We ran r2SCAN on a substitutional Ru impurity at the Rh site in C15 LuRh2 (Fd-3m, #227) (1 in every 16 substituted) and found that its substitution energy is 0.7 eV. We ran HSE06 on a neutral missing O atom (3-fold site) in monoclinic O4 W1 Y1 (C2/c, #15) (24-atom supercell, referenced to the pure elements) (remark: doubtful: it includes the strain energy of another functional's geometry) and found that its formation energy is 4.8 eV. When the (101) surface of Ta5Rh4Pd (P4/mmm) (11.2 Å film) is calculated with PBEsol, the work function is 4.2 eV. We ran HSE06 on orthorhombic As1 Li2 P1 Sr2 (Pmc21, #26) and found that its theoretical band gap is 1.8 eV. We ran r2SCAN+D3(BJ)-ATM on a substitutional O impurity at the N site (site 4 of 4) in monoclinic Al3 Ga1 N4 (Cc, #9) (1 in every 16 substituted) and found that its substitution energy is -0.3 eV. When tetragonal P1 Pd5 Pt1 (P4/mmm, #123) is calculated with OFR2, the density of states within about 0.4 eV of the Fermi level is 0.732 states/eV per atom. When a substitutional Ag impurity at the Au site in δ-AuSn (with 4.17% silver) is calculated with r2SCAN, the lattice constant a is 4.348 Å, the lattice constant c is 5.602 Å, the mean distance from the doped site to its 8 nearest neighbours is 2.873 Å and the change in volume per atom is -0.310 %. When tetragonal Ba4 Hf2 S12 Ti1 Zr1 (I4mm, #107) is calculated with PBEsol, the formation energy is -1.8 eV/atom. When tetragonal Fe2 S1 Se1 (P4mm, #99) is calculated with r2SCAN+D3(BJ), the volume is 17 Å³/atom. When a (010) film of BeZnS2 (about 12 Å thick ({10-10} on the underlying hexagonal axes), with Te for the outermost S) is calculated with HSE06, the theoretical band gap is 2.2 eV. When rhombohedral N4 Ti1 V2 Zr1 (R-3m, #166) is calculated with PBEsol, the density of states within about 0.4 eV of the Fermi level is 0.622 states/eV per atom. When the (001) surface of VB (Pnma) (8.5 Å film) is calculated with HSE06, the work function is 4.3 eV. We ran HSE06 on tetragonal Au2 Yb1 (110) (I4/mmm, #139) (5.2 Å thick film) (remark: doubtful) and found that its density of states within about 0.2 eV of the Fermi level is 0.259 states/eV per atom. We ran PBEsol on orthorhombic Ga2 Mo1 Ti3 (100) (Cmmm, #65) (8.5 Å thick film) and found that its density of states within about 0.2 eV of the Fermi level is 1.031 states/eV per atom. When Sn substituting for B in AlBAs2 (P-4m2) (1 in 8) is calculated with r2SCAN, the lattice constant a is 3.757 Å, the lattice constant c is 10.71 Å, the mean distance from the doped site to its 4 nearest neighbours is 2.559 Å and the change in volume per atom is 4.704 %. When Pd substituting for Au in ZrAuCu (P-6m2) (16.7% Pd) is calculated with LDA, the density of states within about 0.4 eV of the Fermi level is 0.667 states/eV per atom.